Simulation summary

compound  case  functional  remark  result
clean molybdenum (110) surface  ordered monolayer of the thiol C4H10S (R-SH → RS* + ½ H2, R = butyl), surface density 3.58 molecules per nm², 1 in each cell  rev-vdW-DF2  not checked against measurements  average reaction energy per adsorbate (uncoated surface and gas as reference, negative = favourable) -2.79 eV; ΔE$_{rxn}$ per unit area (vs uncoated surface + gas, negative if exothermic) -10.0 eV/nm²; φ (uncoated substrate) 4.84 eV
clean TiN(100) surface  ordered monolayer of the carboxylic acid C3H6O2 (R-COOH → RCOO* + ½ H2, R = ethyl), surface density 4.48 molecules per nm², 2 in each cell  r2SCAN+rVV10 on rev-vdW-DF2 geometries  not checked against measurements  average reaction energy per adsorbate (uncoated surface and gas as reference, negative = favourable) -2.65 eV; φ (uncoated substrate) 2.79 eV
bare monoclinic ZrO2(-111)  ordered monolayer of the thiol C6H6S (R-SH → RS* + H*, R = phenyl, H* on a surface anion), 4.51 molecules per nm², 2 per cell  r2SCAN+rVV10 on rev-vdW-DF2 geometries  not checked against measurements; protons moved, so the layer isn't quite the equation's product  average reaction energy per adsorbate (uncoated surface and gas as reference, negative = favourable) -1.44 eV
clean Cu$_2$O(111) surface  ordered monolayer of the carboxylic acid C12H22O2 (R-COOH → RCOO* + H*, R = undec-10-enyl, H* on a surface anion), surface density 3.23 molecules per nm², 1 in each cell  BEEF-vdW on rev-vdW-DF2 geometries  not checked against measurements; a non-stoichiometric surface may be more stable; protons moved, so the layer isn't quite the equation's product; includes a rearrangement of the surface  average reaction energy per adsorbate (uncoated surface and gas as reference, negative = favourable) -1.98 eV
clean cobalt (0001) surface  ordered monolayer of the alcohol C8H18O (R-OH → RO* + ½ H2, R = octyl), surface density 4.76 molecules per nm², 1 in each cell  rev-vdW-DF2  not checked against measurements  average reaction energy per adsorbate (uncoated surface and gas as reference, negative = favourable) -1.35 eV; ΔE$_{rxn}$ per unit area (vs uncoated surface + gas, negative if exothermic) -6.4 eV/nm²; φ (uncoated substrate) 5.23 eV
clean copper (111) surface  ordered monolayer of the sulfonic acid C18H38O3S (R-SO3H → RSO3* + ½ H2, R = octadecyl), surface density 5.21 molecules per nm², 2 in each cell  rev-vdW-DF2  not checked against measurements  average reaction energy per adsorbate (uncoated surface and gas as reference, negative = favourable) -2.36 eV; ΔE$_{rxn}$ per unit area (vs uncoated surface + gas, negative if exothermic) -12.3 eV/nm²; φ (uncoated substrate) 5.08 eV
adsorbate-free monoclinic WO$_3$(001) surface  ordered monolayer of the thiol C2H6S (R-SH → RS* + H*, R = ethyl, H* on a surface anion), surface density 1.84 molecules per nm², 1 in each cell  BEEF-vdW on rev-vdW-DF2 geometries  not checked against measurements; protons moved, so the layer isn't quite the equation's product  average reaction energy per adsorbate (uncoated surface and gas as reference, negative = favourable) -0.68 eV
bare monoclinic HfO2(-111)  ordered monolayer of the carboxylic acid C13H26O2 (R-COOH → RCOO* + H*, R = dodecyl, H* on a surface anion), 2.29 molecules per nm², 1 per cell  optB88-vdW on rev-vdW-DF2 geometries  not checked against measurements  average reaction energy per adsorbate (uncoated surface and gas as reference, negative = favourable) -3.87 eV
clean gold (111) surface  ordered monolayer of the phosphonic acid C8H19O3P (R-PO(OH)2 → RPO3H* + ½ H2, R = octyl), surface density 3.43 molecules per nm², 1 in each cell  BEEF-vdW on rev-vdW-DF2 geometries  not checked against measurements; without the herringbone reconstruction  average reaction energy per adsorbate (uncoated surface and gas as reference, negative = favourable) -0.51 eV; φ (uncoated substrate) 5.35 eV
clean tungsten (110) surface  ordered monolayer of the amine C6H7N (R-NH2 → RNH2*, R = phenyl), surface density 3.54 molecules per nm², 1 in each cell  optB88-vdW on rev-vdW-DF2 geometries  not checked against measurements  average reaction energy per adsorbate (uncoated surface and gas as reference, negative = favourable) -1.45 eV
bare (0001)-oriented α-Al$_2$O$_3$ substrate  ordered monolayer of the carboxylic acid C5H10O2 (R-COOH → RCOO* + H*, R = butyl, H* on a surface anion), surface density 5.11 molecules per nm², 1 in each cell  rev-vdW-DF2  not checked against measurements  average reaction energy per adsorbate (uncoated surface and gas as reference, negative = favourable) -2.44 eV; ΔE$_{rxn}$ per unit area (vs uncoated surface + gas, negative if exothermic) -12.4 eV/nm²
bare Ni(111)  ordered monolayer of the thiol C4H10S (R-SH → RS* + ½ H2, R = butyl), 5.5 molecules per nm², 2 per cell  rev-vdW-DF2  not checked against measurements  average reaction energy per adsorbate (uncoated surface and gas as reference, negative = favourable) -1.92 eV; ΔE$_{rxn}$ per unit area (vs uncoated surface + gas, negative if exothermic) -10.5 eV/nm²; φ (uncoated substrate) 5.37 eV
clean ruthenium (0001) surface  ordered monolayer of the phosphonic acid C6H7O3P (R-PO(OH)2 → RPO3* + H2, R = phenyl), surface density 3.97 molecules per nm², 2 in each cell  r2SCAN+rVV10 on rev-vdW-DF2 geometries  not checked against measurements  average reaction energy per adsorbate (uncoated surface and gas as reference, negative = favourable) -2.56 eV; φ (uncoated substrate) 5.17 eV
bare Ag(111)  ordered monolayer of the carboxylic acid C13H26O2 (R-COOH → RCOO* + ½ H2, R = dodecyl), 4.63 molecules per nm², 1 per cell  rev-vdW-DF2  not checked against measurements  average reaction energy per adsorbate (uncoated surface and gas as reference, negative = favourable) -1.14 eV; ΔE$_{rxn}$ per unit area (vs uncoated surface + gas, negative if exothermic) -5.3 eV/nm²; φ (uncoated substrate) 4.77 eV
clean anatase TiO$_2$(101) surface  ordered monolayer of the carboxylic acid C3H6O2 (R-COOH → RCOO* + H*, R = ethyl, H* on a surface anion), surface density 5.17 molecules per nm², 2 in each cell  rev-vdW-DF2  not checked against measurements; protons moved, so the layer isn't quite the equation's product  average reaction energy per adsorbate (uncoated surface and gas as reference, negative = favourable) -1.33 eV; ΔE$_{rxn}$ per unit area (vs uncoated surface + gas, negative if exothermic) -6.9 eV/nm²
clean platinum (111) surface  ordered monolayer of the thiol C6H6S (R-SH → RS* + ½ H2, R = phenyl), surface density 4.28 molecules per nm², 2 in each cell  optB88-vdW on rev-vdW-DF2 geometries  not checked against measurements  average reaction energy per adsorbate (uncoated surface and gas as reference, negative = favourable) -1.68 eV